First-principles data

compound  space group  case  theory  density of states within about 0.2 eV of the Fermi energy [states/eV per atom]
TaW  Cmmm  (010) surface, 6.9 Å film  PBE  0.941